{"compound": "Cu9InSn2", "space_group": "P4/mmm", "method": "PET-OMat-S (machine-learned potential)", "stiffness matrix element C44 [GPa]": 45.14, "Hill-averaged Poisson ratio": 0.360, "longitudinal wave velocity of the polycrystalline aggregate [km/s]": 4.042, "polycrystalline shear wave velocity [km/s]": 1.890, "elastic-constant Debye temperature T_D [K]": 260.2}
{"compound": "Co5PdMn2", "space_group": "R3m", "method": "SevenNet-l3i5 (machine-learned potential)", "min. optical phonon freq. at Γ (imag. as negative) [cm-1]": 24.43}
{"compound": "Cd2HfTiO6", "space_group": "R3", "system": "uniaxial [0001] strain of +3%", "method": "N12", "calculated VBM–CBM gap [eV]": 3.04}
{"compound": "LaTaP2", "space_group": "R-3m", "method": "PET-MAD-S 1.6 (machine-learned potential)", "shear modulus (VRH average) [GPa]": 68.34, "VRH Young's modulus [GPa]": 171.4, "stiffness matrix element C11 [GPa]": 202.1, "stiffness matrix element C12 [GPa]": 55.85, "stiffness matrix element C13 [GPa]": 86.73, "stiffness matrix element C33 [GPa]": 181.7}
{"compound": "AgYS2O8", "space_group": "C2/m", "method": "MACE-MPA-0 (machine-learned potential)", "remark": "doubtful: it relaxed to a cell whose proportions differ from the given one's by over 8%", "volume per atom [A^3/atom]": 17.1}
{"compound": "AlCu11", "space_group": "C2/m", "method": "r²SCAN", "density of electronic states g(E) within roughly 0.4 eV on either side of the Fermi level [states/eV per atom]": 0.286, "shear modulus (VRH average) [GPa]": 56.77, "VRH Young's modulus [GPa]": 152.2, "Hill-averaged Poisson ratio": 0.340, "longitudinal wave velocity of the polycrystalline aggregate [km/s]": 5.216, "polycrystalline shear wave velocity [km/s]": 2.566}
{"compound": "Cs2AgLaCl6", "space_group": "Fm-3m", "method": "PBEsol", "volume per atom [A^3/atom]": 31.6}
{"compound": "FeCo3Pd", "space_group": "Imm2", "method": "PBEsol", "formation energy [eV/atom]": 0.06}
{"compound": "Zr3Au2", "space_group": "I4/mmm", "method": "PBEsol", "compression modulus [GPa]": 126}
{"compound": "CoAuSn2", "space_group": "P-3m1", "method": "vdW-DF", "elastic-constant Debye temperature T_D [K]": 220.0}
{"compound": "NaNbO3", "space_group": "Pm-3m", "system": "at 4 GPa", "method": "r2SCAN+D3(BJ)", "remark": "doubtful", "electron effective mass m* [m_e]": 0.41}
{"compound": "GeSSe", "space_group": "I2_12_12_1", "method": "r²SCAN", "remark": "doubtful", "harmonic average of the effective mass of holes over crystal directions [m_e]": 1.312}